DFT results

[HISS] interstitial H near the orthorhombic HfO2(100)/amorphous SiO2 interface, site in a-SiO2 at 6.4 Å from interface no. 1, bound to 1 O in the +1 state and to 1 Si in the -1 state (remark: one site in one model; its depth differs with its charge; the same calculation in HSE06 missed its lab check): CTL (+1/-1) relative to the o-HfO2 VBM = 4.97 eV